The (11-20) facet of ZnCdSSe [R3m, no. 160] (12.0 Å slab) was studied in HSE06@PBE, where its E_vac − E_CBM equals 3.9 eV. Within GGA-PBE, Al5In2 [R-3m, no. 166] is found to have a unit cell dimension a of 3.079 Å, a c lattice constant of 50.71 Å, a volumetric mass density of 4.362 g cm⁻³, an average nearest-neighbor distance of 2.891 Å and a shortest interatomic distance of 2.815 Å. Ga3AsSb2 [P3m1] was studied in CHGNet 0.3.0 (machine-learned potential), where its volume per atom equals 28 Å³/atom. Within Stillinger-Weber (force field), HgCd4Te5 [Imm2, no. 44] (remark: without LO-TO splitting) is found to have a highest-frequency Γ mode without LO–TO splitting of 202 cm⁻¹. The (100) facet of NiCoB2 [P21/m, no. 11] (11.1 Å slab) was studied in GGA-PBE (remark: doubtful: it includes the strain energy of another functional's geometry), where its surface energy σ equals 2.7 J/m^2. Within GGA-PBE, the (11-20) surface of AuInTe2 [R3m] (4.5 Å film) (remark: doubtful: it includes the strain energy of another functional's geometry) is found to have a surface energy σ of 0.1 J/m^2. Within PBE+D3(BJ), a freestanding sheet of Sn2GeSe6 [C2/m, no. 12] (1L) is found to have a cleaving energy of 0.4 J/m^2. Within GGA-PBEsol, the (100) surface of TaSiAs [P4/nmm] (8.7 Å film) is found to have a density of states within about 0.2 eV of the Fermi energy of 0.476 states/eV per atom.